DFT results

When Al2 As6 Ga3 In1 [P1] is calculated with DFT-HSE06, the calculated largest E<sub>g</sub> near the Fermi energy is 1.191 eV and the calculated gap between the highest occupied and lowest unoccupied levels is 1.191 eV.